Simulation summary

Q: What does PBEsol give for W diffusion along the Σ3(111)[1-10] symmetric tilt GB in fcc Rh (remark: the same calculation in r2SCAN missed its lab check)?
A: The E_m of the substitutional W–Rh vacancy pair along [1-10] is 2.28 eV and the E_m of the substitutional W–Rh vacancy pair along [11-2] is 2.28 eV.